{"compound": "InY₂Ag", "space_group": "P4/mmm", "method": "GGA-PBEsol", "B_0 [GPa]": 70}